Compound & Space group & Theory & Remark & Formation energy [eV atom⁻¹] \\
\hline
LaScSn & I4/mmm & PBE & - & -0.65 \\
SrFe$_2$Mn$_2$O$_8$ & R$\bar{3}$, no. 148 & PBE+U & - & -1.91 \\
PbSn$_4$Se$_5$ & I4/mmm, no. 139 & LDA & doubtful: it includes the strain energy of another functional's geometry & -0.45 \\
ordered Hg$_{0.5}$Zn$_{0.5}$In$_2$O$_4$ & F$\bar{4}$3m, no. 216 & vdW-DF-cx & doubtful: it includes the strain energy of another functional's geometry & -1.51 \\